Calculated properties

HfNbN2 in P4/mmm / RPBE / ΔH_f -1.36 eV/atom
WMo in No. 166, P = 12 GPa / DFT (PBEsol) / mean density of states in a window of roughly ±0.2 eV centred on E_F 0.748 states/eV per atom / average v_F 7.021 10⁵ m/s
AlV3O6 in No. 146, uniaxial strain ∥ [0001]: +2.4% / BLYP / total magnetic moment per atom 0.60 μB/atom
CrTiC2 in No. 166 / SevenNet-0 (machine-learned potential) / mean atomic volume 9.2 A^3/atom
CrMoO6 in Amm2 / rev-vdW-DF2 / theoretical E_gap 0.00 eV
InGa2AlSb4 in No. 25, under biaxial strain of -2.4% in the (001) plane / DFT (r2SCAN) / unit-cell edge length a 4.310 Å / cell parameter along the b axis 4.314 Å / unit-cell parameter c 12.78 Å / mass density 5.370 g/cm³ / mean nearest-neighbour (NN) spacing 2.665 Å / minimum first-shell distance around Ga 2.643 Å
K2TaVO6 in No. 123, with the lattice vectors of K2TaNbO6 / DFT (PBE) (remark: without LO-TO splitting) / highest-frequency Γ mode without LO–TO splitting 629 cm^-1
GeP, freestanding sheet, biaxially strained in plane by +2.4% / DFT (PBEsol) / mean nearest-neighbour (NN) spacing 2.364 Å / thickness between the outermost atoms 4.860 Å / minimum first-shell distance around P 2.351 Å / distance from P to its farthest first-shell neighbor 2.394 Å
Zn2NiO3 in No. 164, under biaxial strain of -2% in the (0001) plane / rigid-ion Morse (force field) / strain energy E_s 9.460 meV atom⁻¹ / average in-plane stress (tensile positive) -8.590 GPa
MnPbO4 in No. 65 / DFT (PBE) / mean atomic volume 12.1 A^3/atom
YGaAlN3 in No. 44 / DFT (PBEsol) / harmonic average of the effective mass of holes over crystal directions 0.407 m0
Zr2GeSiO8 in No. 115, under biaxial strain of -1.5% in the (100) plane / PET-OMat-S (machine-learned potential) / strain energy E_s 3.565 meV atom⁻¹ / average in-plane stress (tensile positive) -1.476 GPa
InBNAs in No. 156 / rev-vdW-DF2 (remark: doubtful: the cell's symmetry or starting geometry may have kept it from a lower structure) / mean atomic volume 14.1 A^3/atom
Ga5AlN6 in No. 146 / hybrid DFT (HSE06) / theoretical E_gap 3.59 eV
FePtPdNi in No. 47 / MACE-MPA-0 (machine-learned potential) / arithmetic mean of the Voigt and Reuss shear moduli 83.24 GPa / Young's modulus (Voigt–Reuss–Hill average) 218.4 GPa
CaGeSe3, freestanding sheet / DFT (PBEsol) / mean density of states in a window of roughly ±0.2 eV centred on E_F 0.749 states/eV per atom